- alpha-cristobalite SiO₂ (101) surface carrying 4.9 × 10¹⁴ single silanols/cm², band of the O-H stretch of OH bonded to Hf (the lower in wavenumber of 2 such; one mode per cell) at the reacting site after the step Hf-O-H* + SiH(NMe2)3 → Hf-O-SiH(NMe2)2* + HNMe2 (earlier: HfCl4 binds at O-H and loses Cl as HCl, then H2O replaces the grafted group's Cl with OH, releasing HCl (three times)), 1.6 nm² surface cell: rev-vdW-DF2 (remark: not checked against measurements; the product may have lower forms) IR band intensity per simulation cell (electric field along the surface normal) 6.5 km/mol